Calculated properties

Mo((CH3)3CN)2Cl2 adsorbed on Mo(110) precovered with 2.3 (CH3)3CN per nm², cell cross-section 1.75 nm^2 by rev-vdW-DF2 (remark: this method missed its lab check on clean surfaces; it may split as it lands) -> adsorption energy, with more negative values meaning stronger binding -3.44 eV
WCl₅ on bare C-type (bixbyite) Y₂O₃(111), intact molecule, surface coverage 0.52 nm^-2 by ωB97M-V//r2SCAN+rVV10 (remark: not checked against measurements) -> E_ad (negative values indicate attraction to the surface) -4.60 eV
HCOOH adsorbate on hydroxylated rutile SnO₂(110) with surface densities of 4.7 nm⁻² terminal OH and 4.7 nm⁻² bridging OH, intact molecule, surface coverage 0.78 nm^-2 by ωB97M-V//r2SCAN+rVV10 (remark: not checked against measurements; depends on the slab's thickness) -> E_ad (negative values indicate attraction to the surface) -0.71 eV
SiHCl₃ adsorbed on the Cl-precovered (8.1 nm⁻²), Si-terminated (112) surface of tetragonal MoSi₂, cell cross-section 1.24 nm^2 by r2SCAN+rVV10//rev-vdW-DF2 (remark: the same calculation in rev-vdW-DF2 missed its lab check on clean surfaces; the surface itself rearranges; the layer has a lower arrangement that the search missed; may include a further rebuilding of the surface) -> adsorption energy, with more negative values meaning stronger binding -0.42 eV, adsorption energy relative to that on the clean surface (positive = destabilized) -0.01 eV
Cl* on Si-terminated Mo₃Si(110) with CO* preadsorbed at a coverage of 3.0 nm⁻², cell cross-section 1.35 nm^2 by rev-vdW-DF2 (remark: this method missed its lab check on clean surfaces) -> adsorption energy, with more negative values meaning stronger binding -3.37 eV, adsorption energy relative to that on the clean surface (positive = destabilized) -0.03 eV
ZrCp(NMe2)3 adsorbed on bare TiN(111), ending in Ti, intact molecule, surface coverage 0.68 nm^-2 by rev-vdW-DF2 (remark: the same calculation in r2SCAN+rVV10 missed its lab check; may include a change of the slab's magnetic state; at best metastable, as a reacted form is lower in r2SCAN+rVV10) -> E_ad (negative values indicate attraction to the surface) -3.42 eV
Cl-precovered Rh(211) (5.6 Cl per nm²) with adsorbed H₂O, cell cross-section 1.07 nm^2 by optB88-vdW//rev-vdW-DF2 (remark: the same calculation in rev-vdW-DF2 missed its lab check on clean surfaces) -> adsorption energy, with more negative values meaning stronger binding -0.75 eV, adsorption energy relative to that on the clean surface (positive = destabilized) -0.09 eV
Ru(EtCp)2 adsorbed on hydroxylated bixbyite In2O3(111), with 3.4 bridging OH per nm², intact molecule, surface coverage 0.56 nm^-2 by RPBE-D3//r2SCAN+rVV10 (remark: not checked against measurements) -> E_ad (negative values indicate attraction to the surface) -1.11 eV
Ti(CH3)Cl3 adsorbed on Al-terminated γ-TiAl(110) precovered with 17.5 Al per nm², cell cross-section 1.37 nm^2 by r2SCAN+rVV10//rev-vdW-DF2 (remark: the same calculation in rev-vdW-DF2 missed its lab check on clean surfaces; the slab's lower magnetic state isn't used) -> adsorption energy, with more negative values meaning stronger binding -0.40 eV
CH3CH2OH adsorbed on Ru(0001) precovered with 5.9 CH3 per nm², 1.02 nm² cell by RPBE//rev-vdW-DF2 (remark: the same calculation in rev-vdW-DF2 missed its lab check on clean surfaces) -> adsorption energy, with more negative values meaning stronger binding 0.29 eV
NiCp(NO) adsorbed on Ni/Si-terminated NiSi(111) precovered with 4.3 I per nm², cell cross-section 1.16 nm^2 by rev-vdW-DF2 (remark: this method missed its lab check on clean surfaces; the layer rearranges into a higher form than its reference, and a lower one may exist) -> adsorption energy, with more negative values meaning stronger binding -2.08 eV, adsorption energy relative to that on the clean surface (positive = destabilized) 0.69 eV
Mo(CO)6 adsorbed on chlorinated rutile TiO2(110), with 2.6 terminal Cl and 2.6 bridging Cl per nm², coverage 0.87 per nm², intact by rev-vdW-DF2//r2SCAN+rVV10 (remark: not checked against measurements; depends on the slab's thickness) -> E_ad (negative values indicate attraction to the surface) -0.68 eV